formula, symmetry, system, functional, remark, result
α-cristobalite SiO2(101) with 4.9 single silanols per nm², -, "band of the O-H stretch of weakly hydrogen-bonded OH bonded to Si (4 modes per cell) at the reacting site before the step O-MoOCl3* + H → O-MoOCl2* + HCl (earlier: MoOCl4 binds at O-H and loses Cl as HCl), 1.6 nm² cell", r2SCAN+rVV10, such values missed their lab check in r2SCAN+rVV10; rough for a hydrogen-bonded group, anharmonic wavenumber (Morse estimate) 3564 cm-1
Ge (Fd-3m) with S on 1.56% of the Ge sites (6.8×10²⁰ cm⁻³), -, "periodic array of neutral dopants, at the undoped r2SCAN lattice, site symmetry -43m", r²SCAN, not checked against measurements, mean nearest-neighbor distance of S 2.536 Å; displacement of S from the lattice site 0.00 Å; mean nearest-neighbor distance of the replaced atom in the undoped host 2.458 Å
HF2⁻-induced Si–C bond scission in Si(OH)3–CH3 (low-k OSG cluster model) in aqueous solution, -, "6 extra explicit H2O, [etchant] = 1 M, associative alternative to the lowest pathway found", ωB97M-V/C-PCM//B3LYP-D4, this method missed its lab check, Gibbs energy barrier at 25 °C (largest rise from the reactants or any minimum reached first) 158.1 kJ/mol
CaMgSi2O6 (amorphous), -, "one Ar atom, at one cell's bottleneck, in a ring of 1 Ca, 2 Mg, 3 Si and 6 O atoms, centred 1.12 Å from the nearest atom of the undisturbed glass, closest contact Ar to O 2.60 Å", r2SCAN+rVV10, not checked against measurements; a learned potential made the glass; bonds of the glass change, "barrier to permeation (highest point of the easiest path through the glass, relative to the free gas) 2.06 eV; barrier to diffusion (highest point of the easiest path through the glass, relative to the lowest site) 1.41 eV; zero-point correction to the barrier to permeation 0.03 eV"
ligand exchange [Ru(OH)4(H2O)2] + NO3⁻ + H⁺ → [Ru(NO3)(OH)3(H2O)2] + H2O in water, -, "ligand, in any protonation state: nitrate", PBE0-D3(BJ)/SMD//B3LYP-D4 with no outer waters and a literature proton hydration energy, "not checked against measurements, and ωB97M-V/SMD's mean absolute error on binding constants is 9.3 log units", log10 of the equilibrium constant at 25 °C 5.4
aqueous oxidation of the Si-P bond of Si(OH)3-PH2 (a cluster model of phosphorus-doped silicon) by HO2⁻, -, "3 additional explicit water molecules, 1 M etchant, stepwise oxidation, alternative to the lowest pathway found", LC-ωPBE-D3(BJ)/SMD//B3LYP-D4, this method missed its lab check, Gibbs energy barrier at 25 °C (largest rise from the reactants or any minimum reached first) 82.7 kJ/mol
missing O atom near the interface of amorphous ZrO2 with amorphous Al2O3, -, "4.1 Å from interface 1 in a-Al2O3, coordinated by 3 Al", TASK, one site in one model; a nearby site is lower; a lower state of another sort isn't counted; includes a wider rearrangement of the stack; not converged with the cell's size; a lower structure may be missing; the same calculation in HSE06 missed its lab check, transition level above valence band of amorphous ZrO2 (+2/+1) 3.76 eV
gaseous Ta(vinyl)F4, -, name: tetrafluoro(vinyl)tantalum, binary-encounter-Bethe (BEB) theory on G0W0 levels//ωB97X-D3(BJ), not checked against measurements, total electron-impact ionization cross section at 12 eV 0.0886 Å²; total electron-impact ionization cross section at 15 eV 0.674 Å²; total electron-impact ionization cross section at 20 eV 2.97 Å²; total electron-impact ionization cross section at 30 eV 7.19 Å²; total electron-impact ionization cross section at 50 eV 11.3 Å²; total electron-impact ionization cross section at 70 eV 12.8 Å²
Ti diffusion along the Σ3 (112)[1-10] symmetric tilt grain boundary in bcc Mo, -, -, PBEsol, the same calculation in r2SCAN missed its lab check, "activation energy including any defect formation (along [1-10]) 4.07 eV; activation energy including any defect formation (along [11-1]) 3.93 eV; activation energy in the easiest direction minus the bulk's -0.45 eV; activation energy in the easiest direction minus the bulk's, plus the segregation energy -0.34 eV"
"Hf0.5Zr0.5O2:Ba (Pca2₁, 3.12% cation-site substitution, 1.56% of O sites vacant for charge balance)", -, "uniform switching with polar-spacer interchange, (111) film, ε_biax = +1%, one quasirandom Zr16Hf15BaO63 cell", r²SCAN, not checked against measurements, "energy of the reversed state relative to the start, with the dopants left in place 20.7 meV per formula unit; spontaneous polarization (half the charge switched along c) 45.1 μC/cm²"
Nb (niobium), Im-3m, "Sc_Nb at the 71° mixed 1/2⟨111⟩ dislocation, b = 1/2⟨111⟩, line direction ⟨111⟩, slip plane (110), defect spacing of 8.5 Å along the line", PBEsol, the same calculation in r2SCAN missed its lab check in other metals, binding energy to the dislocation (positive if they attract) 0.51 eV
Al(CH3)2Cl_ad on the NiAl(110) facet terminated by both Al and Ni and already bearing CH3 at a surface density of 7.5 nm⁻², -, lateral cell area: 0.94 nm², rev-vdW-DF2, this method missed its lab check on clean surfaces; an adsorbed state may be short-lived; the layer has a lower arrangement that the search missed, adsorption energy (negative if bound) -0.55 eV
hexagonal La2O3, P-3m1, "Ti on La's site, charge -1, atom: Ti with 4 O at 1.94 to 2.02 Å, part of the defect", HSE06 ΔSCF on r2SCAN geometries, "such values missed their lab check, which had only other elements; the ground state's spin is unsure", core-level Ti 2p binding-energy shift (relative to Ti on La's site at charge +1) -3.33 eV
the gas-phase oxidative addition RuCl2(CO)2 + SiH2Cl2 → Ru(SiH2Cl)Cl3(CO)2, -, -, PBE0-D3(BJ)//ωB97X-D3(BJ) (ωB97X-V for some structures), "the same calculation in ωB97M-V missed its lab check on transition metals' reaction enthalpies; a species has a lower, rearranged form; a species is a high-lying triplet, not what would really form", reaction enthalpy at 298 K 148.7 kJ/mol
a-In–Ga–Zn–O with cation ratio In:Ga:Zn = 1:3:6, -, "O atom (bonded to 1 Ga and 3 Zn; 3.82 Å from the defect) at an O vacancy (charge +2; the missing O was bonded to 4 Zn; nearest metals Zn at 2.1 Å, Zn at 2.6 Å, Zn at 2.8 Å, Zn at 2.9 Å and Ga at 3.5 Å)", LAK on r2SCAN geometries, such values missed their lab check; a learned potential made the glass, quadrupole coupling C_Q of ¹⁷O -1.55 MHz
K single atom on defective free-standing 1H-MoTe2 monolayer with one missing Mo atom, -, "adatom at its adsorption site, supercell with 62 sheet atoms", HSE06+rVV10 on r2SCAN+rVV10 geometries, -, highest filled level relative to the vacuum (on the atom's side) -4.17 eV; lowest empty level relative to the vacuum (on the atom's side) -3.29 eV
ferroelectric orthorhombic hafnium oxide, -, "complex formed by the H interstitial and Ta on the Hf site (H(i)–Ta(Hf)), charge -2, C1 symmetry, local vibrational mode: the highest of 3", HSE06 at r2SCAN's lattice, -, harmonic wavenumber 1888 cm-1
clean CoSi2(111) surface with Si–Co–Si trilayer termination, -, "F atom (bonded to C; F-C 1.34 Å; one of 2 alike) of intact adsorbed hexafluorobutadiene, θ = 0.91 nm⁻²", PBEsol ΔSCF on r2SCAN+rVV10 geometries, "not checked against measurements; at best metastable, as a reacted form is lower", "core-level F 1s binding-energy shift (relative to F bonded to C in gaseous C4F6, F-C 1.35 Å, after adding the adsorbate-free surface's work function) -2.01 eV"
fluorinated (111) facet of bixbyite In2O3 carrying 3.4 F per square nanometre, -, "ligand transfer F* + GaCl3 → Cl* + GaFCl2, which hands Cl to a top In atom (originally bonded to 3 O and 3 F), A = 1.78 nm² per surface cell", HSE06-D3(BJ)//r2SCAN+rVV10, not checked against measurements, "reaction energy (from the separated reactants to the separated products) -0.15 eV; reaction energy (from the separated reactants to the adsorbed products, before desorption) -2.51 eV; desorption energy of the gaseous product 2.36 eV"
IrO2 (iridium oxide), P4_2/mnm, Re interstitial (Re(i)), PBEsol on r2SCAN geometries, not checked against measurements; it pushes an atom of Ir off its site, solution energy (against bulk Re) 4.48 eV
monoclinic HfO2(001) between TaN(001) electrodes, -, Ta atom (bonded to 1 C at 1.95 Å and 4 N at 2.05 to 2.70 Å; bonded to the added C; 0.3 Å outside the electrode's outer plane) at C on O's site (2.2 Å into the monoclinic HfO2(001) from the electrode's outer plane) in a stack, PBEsol ΔSCF on r2SCAN geometries, "atoms' shifts narrowly missed their lab check; one small model of the interface; the stack has a lower, rebuilt form", "difference of the Ta 4f binding energy from that of gaseous TaF5 (the solid's counted from the Fermi level, and the gas's from the vacuum level) -11.69 eV; core-level Ta 4f binding-energy shift (relative to the mean line inside the electrode without the defect) -0.19 eV; initial-state part of the Ta 4f shift (relative to the mean line inside the electrode without the defect) -0.38 eV; final-state (screening) part of the Ta 4f shift (relative to the mean line inside the electrode without the defect) 0.19 eV"
amorphous GeSe2, -, "one CH4 molecule, at one cell's bottleneck, centred 2.5 Å from the nearest atom of the undisturbed glass, closest contact H to Se 2.51 Å, at the transition state", r2SCAN+rVV10, a learned potential made the glass, harmonic wavenumber of the guest with the glass held still (highest mode) 3170 cm-1; harmonic wavenumber of the guest with the glass held still (2nd highest mode) 3150 cm-1; harmonic wavenumber of the guest with the glass held still (3rd highest mode) 3130 cm-1; harmonic wavenumber of the guest with the glass held still (4th highest mode) 3010 cm-1; harmonic wavenumber of the guest with the glass held still (5th highest mode) 1530 cm-1; harmonic wavenumber of the guest with the glass held still (6th highest mode) 1530 cm-1
I41/amd TiO2 (anatase) as a freestanding (101) slab 6 cation layers thick, -, "(2×1) surface supercell, unpassivated, 1 Mg_Ti + 1 V_O per 39 Å², dopants in the top cation layer", LDA on r2SCAN+rVV10 geometries, the same calculation in r2SCAN+rVV10 missed its lab check, segregation energy from the film's middle (negative if favorable) -0.889 eV per Mg
CuAu-I ordered InGaAs2, P-4m2, "Ti on Ga's site, net spin 0 μB at charge +1 and 1 μB at charge 0", HSE06, such energies were too low in their lab check, vertical emission energy if radiative (electron capture at charge +1) 0.28 eV; vertical photoionization energy (electron release from charge 0) 0.60 eV; vertical photoionization energy (hole release from charge +1) 0.35 eV
substitutional Ti_Ni at the coincidence boundary between NiAl (110) and two graphene sheets, -, "1 solute per 1.04 nm², 9:20 surface-cell coincidence, twist 30°, graphene strain 0.8% and -1.2%", r2SCAN+rVV10, "the same calculation in r2SCAN missed its lab check; an idealized interface, with no sites tried inside the graphene", Rice-Wang change in the work of separation per solute atom (negative if embrittling) (solute on the NiAl fracture surface) 0.53 eV; change in the work of separation per area (solute on the NiAl fracture surface) 0.08 J/m²
gaseous Mn(SiH3)(CO)4, -, name: tetracarbonyl(silyl)manganese, binary-encounter-Bethe (BEB) theory on Hartree-Fock orbitals with an ωB97M-V threshold, not checked against measurements, total electron-impact ionization cross section at 70 eV 16.7 Å²; total electron-impact ionization cross section at 100 eV 17.1 Å²; total electron-impact ionization cross section at 200 eV 14.6 Å²; total electron-impact ionization cross section at 500 eV 9.19 Å²; total electron-impact ionization cross section at 1000 eV 5.74 Å²
a-In–Ga–Zn–O with cation ratio In:Ga:Zn = 4:2:3, -, "O atom (bonded to 1 In and 2 Ga; 3.02 Å from the defect) at an O vacancy (charge +2; the missing O was bonded to 1 In, 1 Ga and 1 Zn; nearest metals In at 2.3 Å, Zn at 2.7 Å, Zn at 2.7 Å, Ga at 3.2 Å and Ga at 3.4 Å)", r²SCAN, such values missed their lab check; a learned potential made the glass; includes a lasting rearrangement of the glass, quadrupole coupling C_Q of ¹⁷O 4.75 MHz; field-gradient asymmetry η 0.15
Nb3Al (triniobium aluminide), Pm-3n, "freestanding (111) thin film (t = 1.09 nm), 15-layer slab, Al-terminated on both sides", r²SCAN, not checked against measurements, "excess energy over the bulk crystal (0 K, surplus atoms referred to Al metal) 0.389 eV/atom; excess energy per nominal surface area (0 K, surplus atoms referred to Al metal) 1.92 J/m²"
chd* → cyclo[CH2CHCHCHCHCH]* + H* on the (111) facet of Rh precovered with 6.0 Cl per square nanometre, -, "1.01 nm² cell, chd: 1,3-cyclohexadiene", harmonic transition-state theory on rev-vdW-DF2, "this method missed its lab check on clean surfaces' barriers; the layer rearranges into a higher form than its reference, and a lower one may exist; may be too fast, as any rise to the separated fragments isn't counted", log10 of the forward rate constant in s⁻¹ (200 °C) 11.7; log10 of the forward rate constant in s⁻¹ (300 °C) 11.9; log10 of the forward rate constant in s⁻¹ (400 °C) 12.1
"monolayer MoS2, with one top S in 16 missing", -, "reaction ZnEt2 → ZnEt* + Et* (dissociative adsorption), lateral cell area of 1.40 nm²", transition-state theory on HSE06-D3(BJ)//r2SCAN+rVV10, r2SCAN+rVV10 missed its lab check on barriers, "log10 of the rate constant of crossing the barrier in s⁻¹ (from the adsorbed state, 100 °C) 1.0; log10 of the rate constant of crossing the barrier in s⁻¹ (from the adsorbed state, 200 °C) 3.5; log10 of the rate constant of crossing the barrier in s⁻¹ (from the adsorbed state, 300 °C) 5.1; log10 of the rate constant of crossing the barrier in s⁻¹ (from the adsorbed state, 400 °C) 6.3"
Ru (ruthenium), P6_3/mmc, "pair of substitutional magnesium (replacing ruthenium) and interstitial oxygen atoms, pair at 1.84 Å in a cell of 96 lattice sites, no bridging host atoms, 3 Ru in the first shell of O", PBEsol on rescaled r2SCAN geometries, not checked against measurements, binding energy (positive if they attract) 0.814 eV
V_O–S complex near the a-HfO2/a-In2O3 interface, -, "d_int = 1.0 Å (in a-HfO2, from interface #1)", HSE06, one site in one model; a metastable level; its depth differs with its charge; this method missed its lab check, transition level above valence band of amorphous In2O3 (+4/+3) 1.62 eV; transition level above valence band of amorphous In2O3 (+3/+2) 0.47 eV